Ru(0001) with a quarter monolayer of atomic oxygen adsorbed at hcp hollows in a (2×2) arrangement, Cl atom (in Cl4W; bonded to W) of reacted WCl6 (split into Cl4W (on O and Ru) and 2 × Cl (on Ru)), surface coverage 0.99 nm⁻² / r2SCAN+rVV10 (remark: other products may be lower) / Cl–W bond length 2.33 Å / height along the surface normal, measured from the adsorbate-free slab's topmost heavy atom 3.3 Å